Calculated properties

formula  space group  method  cell volume per atom [Å^3/atom]
tetragonal Mn2Ni3Zn  P4/mmm, No. 123  MACE-MPA-0 (machine-learned potential)  12.4